Within Boltzmann equation in r2SCAN+rVV10, defect chalcopyrite zinc indium selenide is found to have a share of the lattice thermal conductivity that is tunnelling between modes at 300 K by the Boltzmann equation in r2SCAN of 1.32 %, a ratio of the best direction's lattice thermal conductivity to the worst's at 300 K by the Boltzmann equation in r2SCAN of 1.08, a lattice thermal conductivity in its worst direction at 300 K by the Boltzmann equation in r2SCAN of 4.74 W/(m K), a mean width of the phonons, as a share of their frequency, at 300 K by the Boltzmann equation in r2SCAN of 0.88 % and a mean lattice thermal conductivity at 300 K by the Boltzmann equation in r2SCAN of 4.87 W/(m K). Within DFT (r2SCAN), trigonal Pt2In3 (space group P-3m1, no. 164) is found to have a resistivity at 300 K of 9.1 μΩ cm. CrB-type strontium monosilicide was studied in linear response in r2SCAN, where its electron-phonon coupling λ equals 0.18. Within DFT (r2SCAN), triclinic Hf3TiO8 (space group P-1, no. 2) is found to have a bulk modulus of 191 GPa. Within DFT (r2SCAN), tetragonal Mn3Pd (space group P-4m2, no. 115) is found to have a density of 7.61 g/cm³, an energy above competing phases of 4 meV/atom, a cohesive energy of 3.71 eV/atom and a states at Fermi level of 0.58 per eV per atom. Within r2SCAN+rVV10, for the best-conducting or the mean polarisation, hexagonal Sc5P3 (space group P63/mcm, no. 193) (remark: above a zero of ε1 at 1.03 eV that is too damped to count) is found to have an energy of the lowest plasmon for the best-conducting or the mean polarisation of 17.25 eV. A (20-21)-oriented surface of trigonal BaMg2Sb2 (space group P-3m1, no. 164) was studied in r2SCAN+rVV10, where its surface energy equals 0.64 J/m². Within DD-r2SCANH with spin-orbit coupling, trigonal Sr4Nb2O9 (space group P-3c1, no. 165) is found to have a calculated band gap of 6.66 eV. Within DFT (r2SCAN), tetragonal CaTb2S4 (space group I-42d, no. 122) (remark: 4f levels left out) is found to have a calculated band gap of 2.53 eV. Within Boltzmann equation in the hybrid HSE06, monoclinic Mg2Si5N8 (space group Cc, no. 9) is found to have a share of the lattice thermal conductivity that is tunnelling between modes in HSE06 at 300 K of 7.10 %, a ratio of the best direction's lattice thermal conductivity to the worst's at 300 K by the Boltzmann equation in HSE06 of 1.70, a lattice thermal conductivity in its worst direction at 300 K by the Boltzmann equation in HSE06 of 7.96 W/(m K), a mean width of the phonons, as a share of their frequency, in HSE06 at 300 K of 1.2 % and a mean lattice thermal conductivity at 300 K by the Boltzmann equation in HSE06 of 10.61 W/(m K). tetragonal Li2BaGeS4 (space group I-42m, no. 121) was studied in hybrid DFT (HSE06), where its formation energy equals -1.40 eV per atom. Within r2SCAN, from the optical spectrum, monoclinic Ho5S7 (space group C2/m, no. 12) is found to have a plasma energy of the free electrons of 2.23 eV. A (1 0 1)-oriented surface of orthorhombic ScAgAl2 (space group Pnma, no. 62) was studied in DFT (r2SCAN), where its surface energy equals 1.46 J/m². Within DFT (r2SCAN), cubic CoBe2 (space group Fd-3m, no. 227) is found to have a net magnetic moment of 0.50 μB per atom. Within r2SCAN+rVV10, monoclinic lithium zinc orthogermanate (space group Pc, no. 7) is found to have a largest coupling of a longitudinal thickness vibration of 8.8 %, a largest longitudinal piezoelectric strain coefficient of 9.2 pC/N, a largest longitudinal piezoelectric stress coefficient of 0.98 C/m², a largest transverse coefficient e31,f of a clamped film of 0.81 C/m², a largest longitudinal piezoelectric voltage coefficient of 123.7 mV m/N and a largest harvesting figure e31,f²/ε of 9.7 GPa. Within DFT (r2SCAN), Nb5Ir (space group Cmmm) is found to have a net magnetic moment of 0.00 μB per atom.